Calculated properties

C1 N2 Nb1 W2 in Pm
functional: r2SCAN
volume: 11 Å³/atom

Cd1 O3 V1 in Cmcm, optimized starting from the Cmc2_1 phase
functional: revTPSS
remark: doubtful: it includes the strain energy of another functional's geometry
energy relative to the Cmcm structure: -0.020 meV/atom

Ba1 N8 Si6 in Imm2, ε_biax = +0.5% in the (100) plane
functional: PBE
hole mass (harmonic mean over directions): 1.704 m_e
energy relative to the unstrained cell: 0.618 meV/atom
mean in-plane stress, positive in tension: 1.749 GPa

Cd4Hg2STe5 in P3m1
functional: PBE
bulk modulus: 36 GPa